FeB-type LaSi(001) surface, 5.9 Å film / PBE+D3 / surface energy: 1.2 J/m2
zinc-blende CdSe(110) surface, 13.2 Å film / PBE+D3(BJ) (remark: doubtful: it includes the strain energy of another functional's geometry) / surface energy: 0.4 J/m2
face-centered cubic Pd(110) surface, 5.6 Å film / PET-MAD-S 1.6 (machine-learned potential) / surface energy: 1.9 J/m2 [lab value: Pd (fcc, Fm-3m): mean surface energy 2.1 J/m²]
TiO<sub>2</sub>(001) surface in Pnma, 9.0 Å film / DFT-PBEsol / surface energy: 0.8 J/m2 [lab value: TiO2 (rutile, P42/mnm): mean surface energy 2.2 J/m² (surface enthalpy)]